MgScIr4 [F-43m], -1% uniaxial strain along [111]
functional: r2SCAN
density of states within about 0.2 eV of the Fermi level: 0.844 states/eV per atom
energy relative to the unstrained cell: 1.517 meV/atom
uniaxial stress, positive in tension: -2.987 GPa